Calculated properties

Q: What does r²SCAN+rVV10 give for C<sub>10</sub>H<sub>8</sub>F<sub>3</sub>NO in P-1?
A: The electrons per atom (filled shells, C 2p) is 2.6, the band centre from the valence band top (filled shells, C 2p) is -5.24 eV, the electrons per atom (filled shells, H 1s) is 0.7, the band centre from the valence band top (filled shells, H 1s) is -5.70 eV, the electrons per atom (filled shells, O 2p) is 4.6 and the band centre from the valence band top (filled shells, O 2p) is -3.61 eV.

Q: What does r2SCAN give for Ru<sub>2</sub>Zn<sub>3</sub>Sn<sub>2</sub> in Pnma?
A: The bulk modulus is 131 GPa.

Task: estimate the r2SCAN result for BaH4I2O10·2H2O in C2/c.
Answer: nearest neighbours (H–O) 0.97 Å, nearest neighbours (I–O) 1.79 Å and nearest neighbours (Ba–O) 2.87 Å

Q: What does r2SCAN give for AgVO<sub>3</sub> in P2<sub>1</sub>/m?
A: The mean Bader basin volume (Ag) is 20.2 Å³, the mean Bader basin volume (V) is 7.3 Å³ and the mean Bader basin volume (O) is 14.8 Å³.